1. Zn2SiO4 phase III: r2SCAN density 4.27 g/cm³, energy above competing phases 14 meV/atom, cohesive energy 4.96 eV/atom; vs expt.: Zn2SiO4 (willemite, R-3): density = 3.9 g/cm³
2. ZrTi2Bi (Cmcm): r2SCAN density 7.86 g/cm³, energy above competing phases -47 meV/atom, cohesive energy 4.65 eV/atom, states at Fermi level 0.53 per eV per atom
3. NbSe2Cl2 (P-1): r²SCAN+rVV10 density 4.49 g/cm³, energy above competing phases -9 meV/atom, cohesive energy 4.13 eV/atom
4. Mg2CdTe3 (Cc): r²SCAN+rVV10 density 4.46 g/cm³, energy above competing phases 2 meV/atom, cohesive energy 2.94 eV/atom